First-principles data

Formula & Space group & System & Method & E$_{vac}$ − E$_{CBM}$ [eV] \\
\hline
Ga$_{2}$CO & R3m & (11$\bar{2}$0) face, 4.9 Å film & r2SCAN & 4.82 \\